Within HSEsol, ordered Sr₀.₅Ca₀.₅Te₂ (P4/nbm) is found to have a calculated bandgap of 0.74 eV. Ti2AsPSe8 (C2/m) (-1.2% biaxial strain in the (001) plane) was studied in rev-vdW-DF2, where its V/N equals 21.8 Å³/atom. SrLuF₅ (C2/c) was studied in r²SCAN, where its calculated bandgap equals 7.54 eV. Within mBEEF, Li3SbS4 (I4/mmm) is found to have a DOS near EF (about ±0.2 eV) of 0.441 states/eV per atom. Within GGA-PBEsol, MgZrBi (P4/nmm) is found to have a DOS near EF (about ±0.2 eV) of 0.302 states/eV per atom, a Voigt–Reuss–Hill shear modulus of 33.94 GPa, a Young's modulus (Voigt–Reuss–Hill average) of 87.17 GPa, a single-crystal elastic constant C11 of 104.6 GPa, a single-crystal elastic constant C12 of 54.75 GPa and a single-crystal elastic constant C13 of 36.94 GPa. C₄H₁₀Se (P2₁) (at 2 GPa) was studied in HSE06+D3(BJ) (remark: doubtful: the cell isn't fully relaxed), where its calculated bandgap equals 4.51 eV. Within HSE06+BSE, 2H-tungsten diselenide ([11̄00]–[112̄0] shear strain: +2.25%) is found to have a median photon energy of the optical transitions of 3.917 eV. Within HSE, In2GaS (Cmcm) (-3% biaxial strain in the (010) plane) (remark: doubtful) is found to have a strain energy per atom of 13.52 meV per atom. ordered In₀.₂Al₀.₈As₀.₈Sb₀.₂ (R3m) (+1% (0001) biaxial strain) was studied in WC, where its calculated bandgap equals 0.54 eV. Within vdW-DF-C09, lutetium niobate (LuNbO₄) (I4₁/amd) is found to have a calculated Eg (direct) of 4.018 eV. Within r²SCAN, Sr₄CuAg₃Zn₂ (Cm) (+2% (001) biaxial strain) is found to have a V/N of 27.5 Å³/atom. Within HSE03, SrBi₂O₄ (C2/m) (at 3 GPa) is found to have a calculated Eg (direct) of 3.450 eV. Within AM05, Li3La3Pd2PtSi3 (Imm2) (on the lattice of Li3Sc3Pd2PtSi3) is found to have a calculated Eg (direct) of 0.381 eV. Within PET-OMat-S (machine-learned potential), Co₂NiPd (P4/nmm) is found to have a bulk modulus B0 of 178 GPa. Within DFT-LDA, CoCu15 (P-6m2) (remark: doubtful: it includes the strain energy of another functional's geometry) is found to have an enthalpy of formation of 0.07 eV/atom. KBe₂BO₃F₂ (R32) was studied in GGA-PBEsol (remark: without LO-TO splitting), where its highest optical phonon frequency at Γ equals 1298 1/cm. Ti₃Ru₄ (I4/mmm) (in the Ti₃Cu₄ lattice) was studied in LAK, where its DOS near EF (about ±0.2 eV) equals 0.795 states/eV per atom. Within mBEEF, Co₈InSiAl₆ (Fmmm) (NSP calculation) is found to have a DOS near EF (about ±0.4 eV) of 0.566 states/eV per atom. Within GGA-PBEsol, CdCl3 (C2) is found to have an enthalpy of formation of -0.81 eV/atom. Within r²SCAN, CsCl₃ (R3̄m) is found to have a calculated bandgap of 2.93 eV. Within rVV10, C10H6F6N2O2 (P-1) (at 2 GPa) is found to have an effective mass of electrons of 1.83 m_e. BaLuP2O8 (P-3m1) (+2% biaxial strain in the (0001) plane, other dimensions held) was studied in r²SCAN, where its DOS near EF (about ±0.4 eV) equals 0.817 states/eV per atom, its strain energy per atom equals 7.208 meV per atom and its average in-plane stress (tensile positive) equals 3.487 GPa. LaScRu₂O₆ (R3) was studied in r²SCAN, where its V/N equals 12.2 Å³/atom. beta-cristobalite SiO2 (I-42d) was studied in HSE06+BSE, where its electron–hole binding energy of the lowest direct excitonic state equals 1.335 eV and its refractive index n at 589 nm with electron-hole interaction equals 1.521. In the lab, SiO2 (amorphous, fused silica) shows a refractive index of 1.55 (at 200 nm). In the lab, SiO2 (α-quartz, P3121) shows an exciton binding energy of 0.6 eV (single crystal, approximate, absorption edge minus first exciton peak). Within GGA-PBEsol, Ru₉Ni (P6̄m2) (-3.6% biaxial (0001) strain at constant perpendicular cell length) is found to have a DOS near EF (about ±0.2 eV) of 0.813 states/eV per atom, a strain energy per atom of 98.14 meV per atom and an average in-plane stress (tensile positive) of -36.35 GPa. Within PET-OMat-S (machine-learned potential), Nb₂RuTi₃ (P6₃/mmc) is found to have a single-crystal elastic constant C44 of 63.51 GPa, a ν_VRH of 0.301, a polycrystalline longitudinal elastic wave velocity vl of 6.005 km/s, a vt (polycrystal) of 3.201 km/s and a Debye temperature derived from elastic moduli of 415.8 K. C₄H₁₆Cl₆N₂Pt (Immm) (under uniaxial strain of -2.4% in the [100] direction, other dimensions fixed) was studied in B3LYP, where its calculated Eg (direct) equals 3.882 eV. Within r²SCAN, CuMnO₂ (P1̄) (under uniaxial strain of -0.5% in the [100] direction) is found to have a calculated bandgap of 0.89 eV. B2 RuGa (-0.75% (001) biaxial strain) was studied in TM, where its DOS near EF (about ±0.2 eV) equals 0.862 states/eV per atom, its mean Fermi velocity ⟨vF⟩ equals 4.931 10⁵ m/s, its strain energy per atom equals 1.897 meV per atom and its average in-plane stress (tensile positive) equals -2.995 GPa. Within DFT-LDA, NaBe₄As₃ (P4/mmm) is found to have a V/N of 15.6 Å³/atom. Within r²SCAN, Ta₄RhAl (I422) is found to have a lowest q = 0 optical phonon frequency ν_opt (minus sign if imaginary) of 69.51 1/cm. Within HISS, RhSn₄ (P3₁21) (at 1.5 GPa) is found to have a calculated bandgap of 0.00 eV.